DFT results

Q: What does r2SCAN give for neutral interstitial Ge (Ge(i)) in ordered Sn0.2Ge0.4Si0.4 [Imm2, no. 44] (30-atom cell, chemical potentials of the pure elements)?
A: The formation energy E_f is 3.5 eV.

Task: estimate the PET-OMat-S (machine-learned potential) result for KAgHfS3 [Cmcm, no. 63].
Answer: ΘD (elastic) 199.8 K

Task: estimate the HSE06 result for Cs2Pt2NiSe4(110) surface [Fmmm, no. 69] (11.3 Å thin film).
Answer: electron work function 4.0 eV

Q: What does r2SCAN give for a substitutional Hf impurity at the W site (Hf(W)) in tetragonal SrWO4 (25% Hf doping) (remark: doubtful: the cells may differ in a second way, such as a distortion that only some of them made, so their differences needn't come from the stated change)?
A: The average distance from the dopant site to its 4 nearest neighbors is 2.007 Å.

Task: estimate the GAM result for Ta3WRu2(101) surface [P4/mmm, no. 123] (12.0 Å thin film).
Answer: electron work function 4.1 eV

Q: What does r2SCAN give for WAg(001) surface [Cmme, no. 67] (9.3 Å thin film)?
A: The specific surface energy is 1.1 J m-2.

Q: What does WC give for Pd4Au3In2(001) surface [C2/m, no. 12] (8.3 Å thin film) (remark: doubtful: it includes the strain energy of another functional's geometry)?
A: The specific surface energy is 1.4 J m-2.

Task: estimate the HSE06 result for La4N2O(11-20) surface [R-3m, no. 166] (5.4 Å thin film) (remark: doubtful: it includes the strain energy of another functional's geometry).
Answer: specific surface energy 0.8 J m-2

Task: estimate the HSE06 result for Ti2Co3NiAl10 [Amm2, no. 38].
Answer: V/N 13 A^3/atom

Task: estimate the PBEsol result for BeHgS2(010) surface [Pmn2_1, no. 31] (22.9 Å thin film).
Answer: CBM depth below vacuum 4.4 eV

Task: estimate the HSE12s result for a substitutional P impurity at the S site (P(S)) (2-fold site) in SrB2S4 [R-3, no. 148] (1 in every 24 substituted).
Answer: calculated maximum gap around the Fermi energy 1.702 eV, calculated energy separation between the highest filled and lowest empty states 1.365 eV, total spin moment ms of the cell 1 μ_B and highest spin magnetic moment among all atomic sites 0.243 μ_B

Q: What does PET-OMAD-S (machine-learned potential) give for Nb6Mo(100) surface [C2/m, no. 12] (5.1 Å thin film)?
A: The specific surface energy is 2.5 J m-2.